DFT results

## Ir₆Sc₁₇LaO₃₆ (No. 1)
r2SCANh results
computed band gap with SOC: 3.27 eV
density: 6.14 g cm⁻³
formation energy with respect to competing phases: 67 meV/atom